Simulation summary

When melt-quenched amorphous silicon-carbon-oxygen-hydrogen (17 at.% Si, 27 at.% C, 10 at.% O and 46 at.% H, mass density 2.289 g cm⁻³) is calculated with r²SCAN+rVV10 (remark: a learned potential made the glass), the Young modulus is 124 GPa, the mean nearest-neighbour bond distance is 1.744 Å, the formation energy E_f is -0.441 eV atom⁻¹ and the pressure (p) is 13 GPa.
We ran r²SCAN+rVV10 on amorphous C59B18N18Si5 at 2.186 g/cm³ (remark: a learned potential made the glass) and found that its Young modulus is 204 GPa, its average CN is 3.10, its mean nearest-neighbour bond distance is 1.511 Å, its formation energy E_f is 0.124 eV atom⁻¹ and its pressure (p) is -2.6 GPa.